Simulation summary

Crystal, Case, Functional, Remark, Mean bond length from W to the ligand's carboxyl O [Å], Mean bond length from W to oxo [Å], Mean bond length from W to water [Å], Number of hydrogen bonds donated to the outer waters, Number of hydrogen bonds accepted from the outer waters
aqueous [WO2(C2HO4)(C2O4)(H2O)]⁻, "octahedral, singlet, ligand bound by 3 carboxyl O, protonated at carboxyl O; ligand, in any protonation state: oxalate", B3LYP-D4/C-PCM with 12 explicit outer waters, a species may have a lower form, 2.041, 1.741, 2.286, 2, 8